Computed values

* α-Al2O3 (R-3c), La on Al's site next to La on Al's site, charge -1, spin 1/2, about C1 symmetry, nucleus: Al with 6 O at 1.79 to 2.08 Å, 2.98 Å from the atom with the most spin: r2SCAN on HSE06 geometries e²qQ/h of ²⁷Al 5.86 MHz, Voronoi spin population of the atom 0.036 electrons
* wurtzite AlN (P63mc), Hf on Al's site next to a vacancy of Al, charge 0, spin 1, about Cs symmetry, nucleus: Al with 4 N at 1.87 to 1.89 Å, 1.87 Å from the atom with the most spin, mean of 2 alike, the higher in isotropic coupling's size of 2 such: PBEsol on HSE06 geometries e²qQ/h of ²⁷Al 2.88 MHz, Voronoi spin population of the atom 0.001 electrons